When N (C2/m) (at 0.5 GPa) is calculated with HSE06+D3, the unit-cell parameter a is 5.760 Å, the b is 4.839 Å, the cell length c is 3.548 Å, the mass per unit volume is 1.193 g/cm3, the average nearest-neighbor distance is 1.102 Å and the minimum distance from N to its nearest neighbors is 1.102 Å. Measurements on N2 (solid, Pa-3) at ambient pressure find a density of 1.026 g/cm³ (solid at low temperature). When NaMg2AlSeS3 (Cm) (-1% biaxial strain in the (010) plane) is calculated with HSE06 (remark: doubtful), the hole conductivity effective mass (directional harmonic mean) is 1.678 mₑ.